First-principles data

## TiS5 [Cmcm, orthorhombic]
rev-vdW-DF2 results
formation enthalpy: -0.66 eV atom⁻¹

## Ni2AuTeO6 [P1, triclinic]
r2SCAN+U results
volumetric mass density: 7.65 g/cm^3
energy above the convex hull of competing phases: 139 meV atom⁻¹

## cubic lead magnesium tungstate
r2SCAN results
formation enthalpy: -2.08 eV atom⁻¹

## AgGa3As2Se2 [P-4m2, tetragonal]
r2SCAN+rVV10 results
K0: 67 GPa